First-principles data

Calculations on monoclinic Se4 Sn1 Zr1 (P2/m) with r2SCAN+D3(BJ) yield a lowest optical-branch frequency at the BZ center (negative for an imaginary mode) of 36.15 cm⁻¹.
Calculations on tetragonal As1 La1 Ni1 (I41md) with HSE06 yield a lowest optical-branch frequency at the BZ center (negative for an imaginary mode) of 72.39 cm⁻¹.